DFT results

r2SCAN gives an O atom (bonded to 2 In and 2 Zn; 3.75 Å from the defect) at an O vacancy (charge +2; the missing O was bonded to 1 In, 1 Ga and 1 Zn; nearest metals In at 2.6 Å, Zn at 2.9 Å and Zn at 3.4 Å) in low-density amorphous InGaZnO$_{4}$ (5.24 g/cm³) (remark: such values missed their lab check; a learned potential made the glass; includes a lasting rearrangement of the glass) a ¹⁷O quadrupolar coupling constant C_Q of 3.25 MHz and a η$_{Q}$ of 0.55.